[GGA-PBE] tetragonal TaGeSi (I4mm, tetragonal), ε_[110] = -1%, uniaxial: cell length a = 3.328 Å, lattice constant c = 8.405 Å, volumetric mass density = 10.05 g/cc, avg. NN distance rNN = 2.715 Å, shortest bond length from Si to its first coordination sphere = 2.705 Å, longest center-to-vertex distance in the Si coordination polyhedron = 2.847 Å